At the RPBE level, Nb diffusion along the Σ17 (530)[001] symmetric tilt grain boundary in bcc Mo (remark: the same calculation in r2SCAN missed its lab check) shows an excess energy of Nb on a substitutional site over the most favorable Nb configuration there of 0.00 eV, an E(Nb_Mo + V_Mo pair) − E(most stable Nb state there) of 1.17 eV and an energy of interstitial or interstitialcy Nb above the most favourable Nb configuration there of 1.50 eV.